DFT results

When the gas-phase reaction Si3H8 → SiH2(SiH3) + SiH3 is calculated with PBE0-D3(BJ), the Si-Si distance to the leaving ligand in the reactant is 2.338 Å, the total Wiberg-Mayer bond index to the leaving ligand is 1.00, the relaxed bond force constant k_relaxed for the bond that dissociates is 167 N/m and the De to unrelaxed fragments is 319 kJ mol⁻¹.